Calculated properties

DFT-PBEsol gives rhombohedral ordered GeS₀.₅Te₀.₅ (space group R-3m) a lowest optical phonon at the zone centre (negative if imaginary) of -109.7 cm⁻¹. DFT-HSE06 gives tetragonal copper cadmium gallium telluride (CuCd₂GaTe₄) (space group I-42m) a lowest optical phonon at the zone centre (negative if imaginary) of 45.91 cm⁻¹. DFT-HSE06 gives InAl3P4 (space group Pmm2) a lowest optical phonon at the zone centre (negative if imaginary) of 85.95 cm⁻¹. DFT-r2SCAN gives beta-tellurium(VI) oxide (+1.6% biaxial strain in the (10-10) plane) a lowest optical phonon at the zone centre (negative if imaginary) of 214.3 cm⁻¹, a mean electronic relative permittivity of 4.659 and a long-wavelength refractive index (mean over directions) of 2.159. PET-OMat-S (machine-learned potential) gives MgGeN2 (space group I-42d) a lowest optical phonon at the zone centre (negative if imaginary) of 245.2 cm⁻¹, a mean lattice thermal conductivity at 300 K of 52.53 W/(m K), a lattice thermal conductivity across the c axis at 300 K of 52.23 W/(m K), a lattice thermal conductivity along the c axis at 300 K of 53.12 W/(m K) and a mean lattice thermal conductivity at 300 K with a single isotope of each element of 57.96 W/(m K). DFT-r2SCAN predicts that monoclinic N2 O1 Ti2 (space group C2/m) (on the lattice of Hf2N2O) has a lowest optical phonon at the zone centre (negative if imaginary) of -206.0 cm⁻¹. MACE-MPA-0 (machine-learned potential) predicts that trigonal C1 O2 Zr6 (space group P-31m) has a lowest optical phonon at the zone centre (negative if imaginary) of 106.9 cm⁻¹. DFT-PBEsol gives monoclinic Hf1 O7 Si2 Sn1 (space group C2) a lowest optical phonon at the zone centre (negative if imaginary) of 48.86 cm⁻¹, a mean electronic relative permittivity of 4.129 and a long-wavelength refractive index (mean over directions) of 2.032. DFT-PBEsol gives tetragonal Na6 S2 Se1 (space group I4/mmm) a lowest optical phonon at the zone centre (negative if imaginary) of 81.04 cm⁻¹, a mean electronic relative permittivity of 3.696, a mean lattice thermal conductivity at 300 K of 3.151 W/(m K), a lattice thermal conductivity across the c axis at 300 K of 3.506 W/(m K), a lattice thermal conductivity along the c axis at 300 K of 2.441 W/(m K) and a mean lattice thermal conductivity at 300 K with a single isotope of each element of 3.167 W/(m K). MEAM (force field) gives B19 VPt (+0.8% uniaxial strain along [010]) a lowest optical phonon at the zone centre (negative if imaginary) of 85.57 cm⁻¹. DFT-PBEsol gives rhombohedral ordered Ga₀.₇₅Al₀.₂₅P₀.₅As₀.₅ (space group R3m) (+2% biaxial strain in the (11-20) plane) a lowest optical phonon at the zone centre (negative if imaginary) of 54.46 cm⁻¹. DFT-r2SCAN predicts that tetragonal F4 Fr2 H2 In1 K1 (space group I4/mmm) (on the lattice of Fr2KBiH2F4) has a lowest optical phonon at the zone centre (negative if imaginary) of 22.63 cm⁻¹, a mean electronic relative permittivity of 2.391, a long-wavelength refractive index (mean over directions) of 1.546 and a birefringence (extraordinary less ordinary index) of 0.025. DFT-PBEsol gives rhombohedral cadmium hafnium nitride (CdHfN₂) (space group R-3m) (on the lattice of MgHfN2) a lowest optical phonon at the zone centre (negative if imaginary) of 104.1 cm⁻¹. PET-OMat-S (machine-learned potential) predicts that Au2Ag3 (space group I4/mmm) (at 3 GPa) has a lowest optical phonon at the zone centre (negative if imaginary) of 74.26 cm⁻¹. PET-OMat-S (machine-learned potential) predicts that tetragonal ordered CaCuSb₀.₂₅As₀.₇₅ (space group I4mm) (at 5 GPa) has a lowest optical phonon at the zone centre (negative if imaginary) of 64.55 cm⁻¹. PET-OMat-S (machine-learned potential) gives Ti3Zn2Ga (space group P-3m1) a lowest optical phonon at the zone centre (negative if imaginary) of 90.26 cm⁻¹.